First-principles data

compound, system, functional, remark, ¹⁷O quadrupolar coupling constant C_Q [MHz]
low-density a-InGaZnO4 (ρ = 5.53 g/cm³), "O atom (bonded to 4 In at 2.11 to 2.21 Å), defect-free, melt-quenched sample 6", LAK on r2SCAN geometries, such values missed their lab check; a learned potential made the glass, 0.97